Computed values

Calculations on AuSbO4 [I-4, tetragonal] with mBEEF yield a harmonic mean of the directional hole effective masses of 2.484 m0. With r²SCAN+SOC, we obtain for K2H2S [C2/c] (remark: doubtful) a harmonic mean of the directional hole effective masses of 3.534 m0. With LDA, we obtain for TlKS3 [Cmc21, orthorhombic] a harmonic mean of the directional hole effective masses of 1.129 m0. Calculations on Zn4CdMgS6 [P3m1, trigonal] with TASK yield a harmonic mean of the directional hole effective masses of 0.721 m0. Calculations on Ni2DyO6 [P-31m, trigonal] with PBEsol+U (remark: doubtful: the gap is so narrow that the bands may be inverted) yield a harmonic mean of the directional hole effective masses of 2.173 m0. With r2SCAN, we obtain for BiAuCaSr [F-43m, cubic] a harmonic mean of the directional hole effective masses of 0.126 m0. With LDA, we obtain for VBi2SbO8 [I-4, tetragonal] a harmonic mean of the directional hole effective masses of 1.198 m0. With r²SCAN+D3(BJ), we obtain for Ga2Mg2O5 [R3m, rhombohedral] (remark: doubtful) a harmonic mean of the directional hole effective masses of 2.962 m0. With r²SCAN+D3(BJ), we obtain for Ca4CsP2As [P4/mmm, tetragonal] a harmonic mean of the directional hole effective masses of 0.545 m0. With PBEsol, we obtain for Cs2ZnCl4 [I4/mmm] a harmonic mean of the directional hole effective masses of 1.061 m0, a Hill shear modulus of 8.13 GPa, a modulus of elasticity (Hill average) of 21.37 GPa, a C11 of 33.71 GPa and a C12 of 9.74 GPa. With PBEsol, we obtain for CdMg3ZnSTe4 [Cm] a harmonic mean of the directional hole effective masses of 0.487 m0, a Hill shear modulus of 14.65 GPa, a modulus of elasticity (Hill average) of 39.42 GPa, a highest Γ-point phonon frequency of the simulation cell of 339.7 cm^-1, a mixing energy relative to CdZn4STe4 and CdMg4STe4 in the Imm2 structure of 0.597 meV/atom and a Poisson's ratio (Voigt–Reuss–Hill average) of 0.346. With r2SCAN, we obtain for In2CuAgS2Te2 [C2, monoclinic] a harmonic mean of the directional hole effective masses of 0.165 m0 and a highest Γ-point phonon frequency of the simulation cell of 284.3 cm^-1. With LDA+U, we obtain for SrCoS2O8 [C2/m] (remark: doubtful) a harmonic mean of the directional hole effective masses of 4.234 m0. Calculations on ThBaRb2Se4 [P2/m, monoclinic] with r2SCAN (remark: doubtful) yield a harmonic mean of the directional hole effective masses of 0.769 m0. With optB86b-vdW, we obtain for Mg2LaCdP3 [P63/mmc] a harmonic mean of the directional hole effective masses of 0.216 m0. Calculations on TlNa2SbSe4 [I-42m, tetragonal] with HSE06 (remark: doubtful) yield a harmonic mean of the directional hole effective masses of 0.833 m0. Calculations on AlGa2ScN4 [Cmmm, orthorhombic] with WC (remark: doubtful) yield a harmonic mean of the directional hole effective masses of 0.660 m0. With r2SCAN, we obtain for Li3Ta2BiO9 [P-3m1] a harmonic mean of the directional hole effective masses of 1.674 m0. Calculations on GaAl4N5 [I4/m] with r2SCAN (remark: doubtful) yield a harmonic mean of the directional hole effective masses of 0.587 m0. With r2SCAN, we obtain for Sc2In2GaN5 [R3m] (remark: doubtful) a harmonic mean of the directional hole effective masses of 0.472 m0. With PBEsol, we obtain for Bi2Ba2O2Se3 [C2/m, monoclinic] (remark: doubtful) a harmonic mean of the directional hole effective masses of 0.557 m0. With r2SCAN, we obtain for In3KBr4 [Cmmm, orthorhombic] (remark: doubtful) a harmonic mean of the directional hole effective masses of 0.297 m0. Calculations on GaInS2 [Pmn21, orthorhombic] with HLE17 yield a harmonic mean of the directional hole effective masses of 0.616 m0. With HLE17, we obtain for SnIrHfLi [F-43m, cubic] (remark: doubtful) a harmonic mean of the directional hole effective masses of 0.798 m0.